Calculated properties

Formula; System; Method; Remark; Result
bare Pt(111); HfCl4 adsorbed, 1.07 nm² cell; transition-state theory on r2SCAN+rVV10; its electronic state is in doubt; "Arrhenius parameter Ea of molecular desorption at 250 °C 1.90 eV; log10 of the desorption prefactor of the molecularly adsorbed species in s⁻¹ at 250 °C 17.1; 150 °C rate constant for desorption as the intact molecule, as log10(k/s⁻¹) -5.6; 250 °C rate constant for desorption as the intact molecule, as log10(k/s⁻¹) -1.2; 350 °C rate constant for desorption as the intact molecule, as log10(k/s⁻¹) 1.7; 450 °C rate constant for desorption as the intact molecule, as log10(k/s⁻¹) 3.8"
bare Ru(0001); "bis(ethylcyclopentadienyl)ruthenium adsorbed on a full inhibitor layer of C6H6 (bound by C6H6 → C6H6*; 2.5 per nm²), 1.57 nm² cell"; transition-state theory on r2SCAN+rVV10; "not checked against measurements; with estimated vibrations"; "Arrhenius parameter Ea of molecular desorption at 250 °C 0.70 eV; log10 of the desorption prefactor of the molecularly adsorbed species in s⁻¹ at 250 °C 18.2; 150 °C rate constant for desorption as the intact molecule, as log10(k/s⁻¹) 9.9; 250 °C rate constant for desorption as the intact molecule, as log10(k/s⁻¹) 11.5; 350 °C rate constant for desorption as the intact molecule, as log10(k/s⁻¹) 12.6"
F-terminated amorphous SiO2 (4.1 F nm⁻²); aniline adsorbed, 1.45 nm² surface unit cell; transition-state theory on ωB97M-V//r2SCAN+rVV10; "not checked against measurements; one patch of a glass that a learned potential made; the slab has a lower form"; "Arrhenius parameter Ea of molecular desorption at 250 °C 0.66 eV; 150 °C rate constant for desorption as the intact molecule, as log10(k/s⁻¹) 9.1; 250 °C rate constant for desorption as the intact molecule, as log10(k/s⁻¹) 10.6; 350 °C rate constant for desorption as the intact molecule, as log10(k/s⁻¹) 11.6; 450 °C rate constant for desorption as the intact molecule, as log10(k/s⁻¹) 12.3"
bare Mo(110); "MoCl5 adsorbed on a full inhibitor layer of pentanenitrile (bound by BuCN → C5H8N* + ½ H2; 2.6 per nm²), 1.54 nm² cell"; transition-state theory on rev-vdW-DF2//r2SCAN+rVV10; "not checked against measurements; with estimated vibrations"; "Arrhenius parameter Ea of molecular desorption at 400 °C 1.58 eV; 250 °C rate constant for desorption as the intact molecule, as log10(k/s⁻¹) 2.8; 400 °C rate constant for desorption as the intact molecule, as log10(k/s⁻¹) 6.2; 550 °C rate constant for desorption as the intact molecule, as log10(k/s⁻¹) 8.4"
non-crystalline Ta2O5 with 4.7 surface OH groups per square nanometer; bis(ethylcyclopentadienyl)ruthenium adsorbed, 1.27 nm² surface unit cell; transition-state theory on rev-vdW-DF2//r2SCAN+rVV10; "not checked against measurements; one patch of a glass that a learned potential made; the slab has a lower form"; "Arrhenius parameter Ea of molecular desorption at 250 °C 1.07 eV; 150 °C rate constant for desorption as the intact molecule, as log10(k/s⁻¹) 5.0; 250 °C rate constant for desorption as the intact molecule, as log10(k/s⁻¹) 7.4; 350 °C rate constant for desorption as the intact molecule, as log10(k/s⁻¹) 9.1; 450 °C rate constant for desorption as the intact molecule, as log10(k/s⁻¹) 10.2"
a-Si3N4 slab terminated by NH2 (4.3 nm⁻²) and NH (4.3 nm⁻²); "MoCl5 adsorbed on a full inhibitor layer of butanoic acid (bound by nPrCOOH + NH2* → C4H7O2* + NH3; 4.3 per nm²), less one molecule per cell,, 1.16 nm² surface unit cell"; transition-state theory on optB88-vdW//r2SCAN+rVV10; "not checked against measurements; one patch of a glass that a learned potential made; the slab has a lower form; with estimated vibrations"; "Arrhenius parameter Ea of molecular desorption at 400 °C 1.05 eV; 250 °C rate constant for desorption as the intact molecule, as log10(k/s⁻¹) 8.9; 400 °C rate constant for desorption as the intact molecule, as log10(k/s⁻¹) 11.2; 550 °C rate constant for desorption as the intact molecule, as log10(k/s⁻¹) 12.6"
bare (110) face of tungsten; "(diisopropylamino)silane adsorbed on a full inhibitor layer of butanethiol (bound by BuSH → C4H9* + S* + ½ H2; 2.7 per nm²), less one molecule per cell,, 1.48 nm² surface unit cell"; transition-state theory on optB88-vdW//r2SCAN+rVV10; "not checked against measurements; with estimated vibrations"; "Arrhenius parameter Ea of molecular desorption at 250 °C 2.72 eV; 150 °C rate constant for desorption as the intact molecule, as log10(k/s⁻¹) -13.7; 250 °C rate constant for desorption as the intact molecule, as log10(k/s⁻¹) -7.5; 350 °C rate constant for desorption as the intact molecule, as log10(k/s⁻¹) -3.3"
bare TiN(100) surface; "MoO2Cl2 adsorbed on a full inhibitor layer of butylamine (bound by BuNH2 → C4H10N* + ½ H2; 5.6 per nm²), 1.78 nm² surface unit cell"; transition-state theory on r2SCAN+rVV10; "not checked against measurements; it binds more strongly between the inhibitors; with estimated vibrations"; "Arrhenius parameter Ea of molecular desorption at 400 °C 0.51 eV; log10 of the desorption prefactor of the molecularly adsorbed species in s⁻¹ at 400 °C 16.4; 250 °C rate constant for desorption as the intact molecule, as log10(k/s⁻¹) 11.5; 400 °C rate constant for desorption as the intact molecule, as log10(k/s⁻¹) 12.6"
non-crystalline TiO2 with 4.1 surface OH groups per square nanometer; "tetrakis(dimethylamido)hafnium adsorbed on a full inhibitor layer of butanethiol (bound by BuSH + OH* → C4H9S* + H2O; 2.7 per nm²), 1.46 nm² surface unit cell"; transition-state theory on optB88-vdW//r2SCAN+rVV10; "not checked against measurements; one patch of a glass that a learned potential made; with estimated vibrations"; "Arrhenius parameter Ea of molecular desorption at 250 °C 1.94 eV; 150 °C rate constant for desorption as the intact molecule, as log10(k/s⁻¹) -0.2; 250 °C rate constant for desorption as the intact molecule, as log10(k/s⁻¹) 4.2; 350 °C rate constant for desorption as the intact molecule, as log10(k/s⁻¹) 7.2"
bare Cu(111); phenol adsorbed, 0.88 nm² cell; transition-state theory on r2SCAN+rVV10; -; "Arrhenius parameter Ea of molecular desorption at 250 °C 0.87 eV; log10 of the desorption prefactor of the molecularly adsorbed species in s⁻¹ at 250 °C 16.4; 150 °C rate constant for desorption as the intact molecule, as log10(k/s⁻¹) 6.0; 250 °C rate constant for desorption as the intact molecule, as log10(k/s⁻¹) 8.0; 350 °C rate constant for desorption as the intact molecule, as log10(k/s⁻¹) 9.3; 450 °C rate constant for desorption as the intact molecule, as log10(k/s⁻¹) 10.3"
non-crystalline HfO2 with 6.7 surface OH groups per square nanometer; butanal adsorbed, 1.19 nm² surface unit cell; transition-state theory on ωB97M-V//r2SCAN+rVV10; "not checked against measurements; one patch of a glass that a learned potential made"; "Arrhenius parameter Ea of molecular desorption at 250 °C 1.17 eV; 150 °C rate constant for desorption as the intact molecule, as log10(k/s⁻¹) 3.9; 250 °C rate constant for desorption as the intact molecule, as log10(k/s⁻¹) 6.5; 350 °C rate constant for desorption as the intact molecule, as log10(k/s⁻¹) 8.3; 450 °C rate constant for desorption as the intact molecule, as log10(k/s⁻¹) 9.6"
a-WO3 with 4.1 OH/nm² (W native oxide model); "tetrakis(dimethylamido)hafnium adsorbed on a full inhibitor layer of bis(dimethylamino)dimethylsilane (bound by SiMe2(NMe2)2 + 2 H* → SiC4H13N* + C2H7N; 2.0 per nm²), less one molecule per cell,, 1.46 nm² surface unit cell"; transition-state theory on r2SCAN+rVV10; "not checked against measurements; one patch of a glass that a learned potential made; with estimated vibrations"; "Arrhenius parameter Ea of molecular desorption at 250 °C 0.83 eV; log10 of the desorption prefactor of the molecularly adsorbed species in s⁻¹ at 250 °C 19.1; 150 °C rate constant for desorption as the intact molecule, as log10(k/s⁻¹) 9.2; 250 °C rate constant for desorption as the intact molecule, as log10(k/s⁻¹) 11.1; 350 °C rate constant for desorption as the intact molecule, as log10(k/s⁻¹) 12.3"
non-crystalline Al2O3 with 7.2 surface OH groups per square nanometer; "bis(ethylbenzene)molybdenum adsorbed on a full inhibitor layer of aniline (bound by aniline + OH* → C6H6N* + H2O; 4.5 per nm²), less one molecule per cell,, 1.11 nm² surface unit cell"; transition-state theory on HSE06-D3(BJ)//r2SCAN+rVV10; "not checked against measurements; one patch of a glass that a learned potential made; the slab has a lower form; with estimated vibrations"; "Arrhenius parameter Ea of molecular desorption at 250 °C 0.86 eV; 150 °C rate constant for desorption as the intact molecule, as log10(k/s⁻¹) 8.2; 250 °C rate constant for desorption as the intact molecule, as log10(k/s⁻¹) 10.2; 350 °C rate constant for desorption as the intact molecule, as log10(k/s⁻¹) 11.5"